| Crystal | Space group | Method | Result |
|---|---|---|---|
| LiH2PO2 | #12 | r²SCAN+rVV10 | hole effective mass along b 4.1 m0; m_h* (20° from c*) 5.0 m0; m_h at 20° to [100] 6.3 m0 |
| MnCaSrTe3 | #63 | r²SCAN+rVV10 | hole effective mass along b 1.7 m0; effective mass of holes in the c direction 1.9 m0; hole eff. mass (a direction) 5.9 m0 |